Calculations on In<sub>4</sub>Al<sub>2</sub>B<sub>2</sub>Sb<sub>3</sub>As<sub>5</sub> (#38) with GGA-PBEsol (remark: doubtful: it includes the strain energy of another functional's geometry) yield an energy of mixing from In2AlBSb4 and In2AlBAs4 in the Pmm2 structure of 1.829 meV/atom.